Computed values

DFT (r2SCAN) predicts that cubic NiGaAs (nickel gallium arsenide) in F-43m, No. 216 has a single-crystal elastic constant C11 of 160 GPa, a single-crystal elastic constant C12 of 102 GPa and a single-crystal elastic constant C44 of 40.1 GPa.